First-principles data

r2SCAN ΔSCF on r2SCAN+rVV10 geometries run on bare Si(100) p(2×2) surface with tilted dimers, surface Si atom (bonded to 3 Si, and to Si of the adsorbate; 0.2 Å below the adsorbate-free surface's top heavy atom) beside the adsorbed product of the step SiMe3(NMe2) → SiMe3* + NMe2*, coverage 0.85 per nm² (remark: its lab check passed, but had no case like this; the product may have lower forms) finished: Si 2p3/2 core-electron binding energy (CEBE) from the adsorbate-free substrate's vacuum level on a scale anchored to one measured line = 104.17 eV, E_B(Si 2p3/2) − E_B(substrate Si 2p3/2) = -0.07 eV, initial-state part of BE(Si 2p3/2) − BE(substrate Si 2p3/2) = -0.16 eV, screening component of the substrate-referenced silicon 2p3/2 binding-energy shift = 0.09 eV
r2SCAN ΔSCF on r2SCAN+rVV10 geometries run on amorphous SiO2 with 2.1 OSiMe3 and 2.1 OH per nm², surface Si atom (bonded to 4 O; 3.9 Å below the surface's top heavy atom) (remark: its lab check passed, but had no case like this; one small patch, and a learned potential made the glass; the surface is metastable, as it has a lower form) finished: E_B(Si 2p3/2) (E_vac = 0, calibrated to one experimental line) = 107.62 eV, E_B(Si 2p3/2) − E_B(substrate Si 2p3/2) = -0.76 eV, initial-state part of BE(Si 2p3/2) − BE(substrate Si 2p3/2) = -0.91 eV, screening component of the substrate-referenced silicon 2p3/2 binding-energy shift = 0.15 eV